crystal  symmetry  functional  remark  net magnetic moment μ [μ_B/atom]
cubic double perovskite Ba2YTaO6  -  DFT-HSE06  -  0.00
Ca5Ti2N6  No. 8  DFT-r2SCAN  -  0.00
AgGdO2  No. 166  DFT-r2SCAN  -  0.00
LaRuB4  No. 65  DFT-r2SCAN  -  0.00
EuOS  No. 64  DFT-r2SCAN  the magnetic order is undecided  2.04
Gd2Re2I  P63/mmc  r2SCAN+rVV10  the magnetic order is undecided  2.90
HgAuTeCl  No. 11  r2SCAN+rVV10  -  0.00
K2Np4O13  No. 139  DFT-r2SCAN  -  0.00